Task: estimate the r2SCAN result for Ba$_{3}$In$_{2}$ [C2/c].
Answer: elastic shear modulus 9.4 GPa, modulus of elasticity in tension 24.5 GPa, Poisson ratio (ν) 0.31, calculated density 5.06 g/cm3, modulus of hydrostatic compression 21.2 GPa and universal anisotropic index 1.8

Task: estimate the HSE06 result for Ba$_{3}$Fe$_{2}$IrO$_{9}$ [P-3m1].
Answer: theoretical electronic band gap 1.84 eV

Q: What does r2SCAN+rVV10 give for Ca$_{6}$RhPt [Amm2]?
A: The rhodium 4d occupation number per atom is 9.1, the Rh 4d-band center vs. E$_{F}$ (occupied states) is -1.80 eV, the platinum 5d occupation number per atom is 9.5 and the Pt 5d-band center vs. E$_{F}$ (occupied states) is -3.10 eV.

Q: What does r2SCAN give for Sr$_{3}$Ag$_{2}$Au$_{9}$ [Immm]?
A: The cell volume per atom is 22.4 Å^3/atom.